Calculated properties

Crystal  Space group  Functional  Remark  Formation enthalpy [eV atom⁻¹]
Li9Mg2ZnO3  P-3m1  r2SCAN meta-GGA  -  -0.8
TaMoCo3Cu  R3m, rhombohedral  DFT-LDA  doubtful: it includes the strain energy of another functional's geometry  0.0
RbNaCuP  P21/m, monoclinic  PET-OMat-S (machine-learned potential)  -  -0.3
Sn2CdO2I2  C2/m, monoclinic  vdW-DF-cx  -  -1.3
RbTl2TaSe4  I-42m  optB88-vdW  -  -0.9
Ni4Pt5Cu  P4/mmm  r2SCAN meta-GGA  -  -0.1
BaWPO6  P312  r2SCAN meta-GGA  -  -2.5
CdHfF6  P4/mmm, tetragonal  DFT-LDA  -  -3.1